We ran a collision-limit estimate on CCSD(T)//PBE0-D3(BJ) on the gas-phase reaction AlCl(NH2)2 → Al(NH2)2 + Cl (remark: not checked against measurements) and found that its log10 of an upper bound on the high-pressure rate constant in s⁻¹ at 200 °C is -38.8, its log10 of an upper bound on the high-pressure rate constant in s⁻¹ at 300 °C is -29.1 and its log10 of an upper bound on the high-pressure rate constant in s⁻¹ at 400 °C is -22.3.

We ran ωB97M-V//ωB97X-D3(BJ) on gaseous NbO(OMe) (name: methoxooxoniobium) and found that its niobium 4d content of the orbital vacated by vertical electron removal is 80 %, its oxygen 2p content of the orbital vacated by vertical electron removal is 12 %, its residual weight of the vertically ionized orbital after projecting out the occupied free-atom shells is 8 % and its root-mean-square radius of the orbital emptied on vertical ionisation is 1.4 Å.

We ran r2SCAN meta-GGA on interstitial Bi in amorphous SiO2 (cell average, taking the minimum-energy configuration from each cell) (remark: not checked against measurements; a learned potential made the glass) and found that its (2+/3+) level relative to the valence band maximum is 0.52 eV, its (+/2+) level relative to the valence band maximum is 1.58 eV, its (0/+) level relative to the valence band maximum is 2.93 eV and its (-/0) level relative to the valence band maximum is 5.42 eV.

We ran rev-vdW-DF2//r²SCAN+rVV10 on the reaction O-H* + HfCl4 → O-HfCl3* + HCl at a full inhibitor layer of trimethoxy(phenyl)silane (bound by SiPh(OMe)3 + H* → SiC8H11O2* + CH4O; 2.1 per nm²) on amorphous SiO2 surface with an OH density of 4.1 nm⁻² (slab cell with a surface area of 1.45 nm²) (remark: not checked against measurements; one patch of a glass that a learned potential made; the slab has a lower form) and found that its transition-state level, with the zero of energy at the separated reactants is -0.44 eV, its transition-state energy relative to the adsorbed state is 0.61 eV, its TS energy on the inhibited surface relative to that on the uninhibited surface, each at its best site is 0.02 eV, its reaction energy to the adsorbed products, relative to the separated reactants is -0.62 eV and its reaction energy from the separated reactants to the separated products is -0.36 eV.